First-principles data

Rb2MgHgF6 (Fm-3m, #225)
functional: WC
calculated smallest direct gap: 3.044 eV

Ta5Pd2 (I4/mmm)
functional: EAM (force field)
bulk modulus: 178 GPa

Fe2Co3Al (P-3m1, #164)
functional: MACE-MPA-0 (machine-learned potential)
remark: without LO-TO splitting
top optical phonon: 343 cm-1

NaLa2TaO6 (P21/c, #14)
functional: HSE06
calculated band gap: 5.72 eV

CaYAg2Ga4 (Amm2), -4.5% uniaxial strain along [100], other dimensions held
functional: OFR2
density of states within about 0.2 eV of the Fermi level: 0.285 states/eV per atom

CsTlF2 (Amm2)
functional: PET-MAD-S 1.6 (machine-learned potential)
remark: without LO-TO splitting
top optical phonon: 254 cm-1

O3-NaScO2
functional: DD-RSH-CAM
calculated band gap: 7.66 eV

CsCl-type ScRu
functional: GGA-PBEsol
bulk modulus: 157 GPa

Fe5Ga2Ge (I4/mmm, #139)
functional: MACE-MPA-0 (machine-learned potential)
elastic constant C44: 103.3 GPa
Poisson's ratio (Hill average): 0.336
longitudinal speed of sound in a polycrystal: 5.130 km/s
transverse speed of sound in a polycrystal: 2.550 km/s
elastic Debye temperature: 368.6 K

MgCd3S4 (R-3m, #166)
functional: GGA-PBEsol
volume: 19.2 Å³/atom

Ag
functional: WC
density of states within about 0.2 eV of the Fermi level: 0.262 states/eV per atom
mean Fermi velocity: 14.20 10⁵ m/s

AlB3N2P2, sheet
functional: LDA
remark: doubtful
electron affinity: 3.93 eV

Ca2Ni3PdGe2P2 (C2, #5)
functional: LDA
density of states within about 0.2 eV of the Fermi level: 0.554 states/eV per atom

KAu2P (I-42d, #122), (001) plane strained biaxially by +1.5%
functional: HSE06
remark: doubtful
volume: 32.3 Å³/atom

CrMn3Ni2 (Amm2, #38)
functional: r²SCAN
density of states within about 0.2 eV of the Fermi level: 1.243 states/eV per atom

VCrGaC (P-3m1)
functional: GGA-PBEsol
density of states within about 0.2 eV of the Fermi level: 0.580 states/eV per atom
shear modulus (Hill average): 134.8 GPa
Young's modulus (Hill average): 330.3 GPa
elastic constant C11: 362.4 GPa
elastic constant C12: 94.26 GPa
elastic constant C13: 136.3 GPa